Simulation summary

r2SCAN predicts that strontium aluminum oxide (Sr3Al2O6) (I4/mmm, No. 139) has a magnetic moment of 0.0 μB/atom.
r2SCAN gives double perovskite Ba2InNbO6 a magnetic moment of 0.0 μB/atom.
r2SCAN predicts that intermetallic Hf3Co2Ru (P-3m1, No. 164) has a magnetic moment of 0.3 μB/atom.
r2SCAN+rVV10 gives BiSiF6 (R32, No. 155) a magnetic moment of 0.0 μB/atom.
r2SCAN predicts that YCoAl2 (Cmcm) has a magnetic moment of 0.0 μB/atom.
LDA gives cesium titanium molybdenum nitride (Cs2TiMoN4) (F-43m, No. 216) a magnetic moment of 0.0 μB/atom.
r2SCAN predicts that ScMn2B4 (Immm) has a magnetic moment of 0.0 μB/atom.
r2SCAN+rVV10 predicts that SnP2S6 (R3, No. 146) has a magnetic moment of 0.0 μB/atom.
r2SCAN predicts that Rb3Lu2(AsO4)3 (Ia-3d, No. 230) has a magnetic moment of 0.0 μB/atom.
rev-vdW-DF2 predicts that Hg3GeF6 (C2/m, No. 12) has a magnetic moment of 0.0 μB/atom.
r2SCAN gives silver barium oxide (AgBa2O3) (Immm, No. 71) a magnetic moment of 0.0 μB/atom.
r2SCAN+rVV10 predicts that potassium gallium aluminum telluride (K2GaAlTe4) (I-42m, No. 121) has a magnetic moment of 0.0 μB/atom.
r2SCAN gives lithium nitride (LiN) (Pmmm, No. 47) a magnetic moment of 0.0 μB/atom.
r2SCAN gives calcium tantalum oxide (CaTa2O6) (P-31m, No. 162) a magnetic moment of 0.0 μB/atom.
PBE predicts that intermetallic SrNiPbSn3 (Cmcm, No. 63) has a magnetic moment of 0.0 μB/atom.
PBEsol gives BaN6 (P63/m) a magnetic moment of 0.0 μB/atom.